Cu Σ27(115) GB with a compressed-site vacancy (2× supercell); r2SCAN; excess volume V<sub>ex</sub>: 0.314 angstrom; resistance-area product: 0.123 fΩ m²
P for Si in plane 2 (site 2, with 1 Ti and 4 Si as neighbours) at a contact of amorphous Ti0.50Si0.50 on Si, sample 26; r2SCAN; excess volume introduced by the dopant: 0.0983 Å³; post-dopant-removal residual energy: 0.00067 eV; magnitude of the residual volume change after removing the dopant: 0.067 Å³
O-covered Ru–Os–Ru(0001) surface under a strain of -2.5%; RPA (GPAW, free layers: 2, k points: 12, layers: 4, spin orbit: False); oxygen adsorption energy for the coverage step from 1/2 to 1 ML: -1.30 eV
Σ13(510) GB in Mo with O_i (site 1) + O_i (site 3); r2SCAN (CP2K, on a learned potential's structure, mesh ang: 28, transmission mesh ang: 130); resistance-area product: 1.403 fΩ m²
boron diffusion along the Si²⁺-O-Si³⁺ bridge (site 19, bond angle 148°) in model B of the SiO<sub>2</sub>/Si(001) interface at a strain of +4.2%; HSE06 (VASP, on a learned potential's structure, mesh: 2); total-energy change for the migration step: 0.920 eV
F3Si-OSiF3; CCSD(T) at the basis limit; Si–O bond strength: 6.637 eV; reaction energy ΔE with a single F atom: -0.545 eV; reaction energy with a CF radical: -0.990 eV
oxygen on a monolayer of Re on Tc on Re(0001) at +2% strain; the mean of r2SCAN and BEEF-vdW; oxygen adsorption energy for the coverage step from 1/2 to 1 ML: -3.04 eV; energy of interchanging the first and second layers of the O-covered surface: -0.21 eV atom⁻¹
Al for Si in plane 4 (site 3, with 4 Si as neighbours) at a contact of amorphous Ti0.50Si0.50 on Si, wide sample 3; r2SCAN; excess volume introduced by the dopant: 1.64 Å³; post-dopant-removal residual energy: 0.00086 eV; magnitude of the residual volume change after removing the dopant: 0.092 Å³